Calculated properties

1. monoclinic VTiO3 [P21/m, #11]: hybrid DFT (HSE06) largest spin moment on one atom 0.296 μB
2. cubic Cs2PoI6 [Fm-3m, #225], (111) facet, 13.5 Å thick film: TM calculated band gap 1.8 eV
3. tetragonal CuRbFCl2 [I4/mcm, #140], (100) facet, 10.9 Å thick film: DFT-PBEsol work function 6.3 eV
4. cubic Ta2NaKO6 [Fm-3m, #225], Li atom occupying a Na lattice site, sublattice concentration 1/4: optB88-vdW (remark: doubtful: it includes the strain energy of another functional's geometry) substitution energy 0.1 eV
5. rhombohedral AuRh3La2 [R-3m, #166]: r²SCAN+SOC density of states within about 0.4 eV of the Fermi level 0.617 states/eV per atom
6. Pt3Ni [Pmmm], (110) surface, 8.8 Å film: DFT-PBEsol magnetic moment 0.3 μB per atom
7. cubic MoHfBa2O6 [Fm-3m, #225], neutral Hf vacancy, 40-atom simulation cell: DFT (r2SCAN) mean outward shift of the defect site's first shell of neighbours 0.199 Å, largest shift of a host atom 0.199 Å
8. monoclinic Nb2Y2C3 [C2/m, #12]: HISS+SOC calculated band gap 0.0 eV
9. NiPtBi2 [P-3m1]: vdW-DF-C09 elastic constant C13 84.92 GPa, elastic constant C33 176.8 GPa, elastic constant C44 43.80 GPa, Poisson's ratio (Hill average) 0.358, longitudinal speed of sound in a polycrystal 3.416 km/s, transverse speed of sound in a polycrystal 1.607 km/s
10. tetragonal Zn2Pd2Zr [P4/mbm, #127], (100) facet, 11.0 Å thick film: hybrid DFT (HSE06) (remark: doubtful: it includes the strain energy of another functional's geometry) surface energy 1.6 J/m²
11. tetragonal AlGa6N7 [I-4m2, #119], C atom occupying a N lattice site (site 2 of 4), 14.3% C doping: DFT (LDA) (remark: doubtful) calculated widest gap near the Fermi level 0.808 eV
12. orthorhombic Ga6PAs4Sb [Pmm2, #25], Si atom occupying an As lattice site (site 3 of 4), sublattice concentration 1/8: PBEsol+D3(BJ) (remark: doubtful: it includes the strain energy of another functional's geometry) substitution energy 1.4 eV
13. rhombohedral Pb3Mg2S3Se2 [R3m, #160], (11-20) facet, 8.1 Å thick film: HISS+SOC (remark: doubtful: the cells may differ in a second way, such as a distortion that only some of them made, so their differences needn't come from the stated change) calculated band gap 2.5 eV
14. CsLiAg2Br4 [I222]: DD-RSH-CAM calculated band gap 4.9 eV
15. tetragonal lithium aluminum telluride [I-42d, #122], Zn atom occupying an Al lattice site, sublattice concentration 1/10: mBEEF calculated widest gap near the Fermi level 3.003 eV, calculated gap between filled and empty levels 0.000 eV
16. tetragonal potassium manganese chloride [P4/mbm, #127], (100) facet, 10.3 Å thick film: BLYP (remark: not the ground state) electron affinity 4.0 eV
17. orthorhombic cadmium metastannate [Pnma, #62], (100) facet, 11.2 Å thick film: DFT-PBEsol electron affinity 5.5 eV
18. rhombohedral VTaHfC2 [R3m, #160], neutral antisite Ta on the Hf sublattice, 35-atom simulation cell: hybrid DFT (HSE06) density of states within about 0.4 eV of the Fermi level 0.221 states/eV per atom
19. tetragonal Al2CuAsSe2 [I-4m2, #119], Sb atom occupying a Se lattice site, sublattice concentration 1/10: DFT (r2SCAN) net spin moment of the cell 1 μB, largest spin moment on one atom 0.167 μB
20. Sr4As2Te [I41/amd], Se substituting for As, 1 in 8: MS0 (remark: doubtful: it includes the strain energy of another functional's geometry) substitution energy -0.7 eV
21. L12 titanium trialuminide, (111) facet, 6.8 Å thick film: DFT (r2SCAN) mean distance to the nearest neighbour 2.739 Å, distance between the film's outermost nuclei 4.910 Å, shortest distance between two atoms 2.660 Å
22. Y5Ru4Ni [P4/mmm]: HISS calculated band gap 0.0 eV
23. monoclinic CdSbP [C2, #5], (100) facet, 6.6 Å thick film: hybrid DFT (HSE06) electron affinity 4.2 eV
24. zirconium carbosulfide MAX phase [P63/mmc, #194], neutral C vacancy, 32-atom simulation cell: DFT (r2SCAN) (remark: doubtful: the average over energy may be far from the value at the Fermi level itself, and can even change the other way) density of states within about 0.4 eV of the Fermi level 0.344 states/eV per atom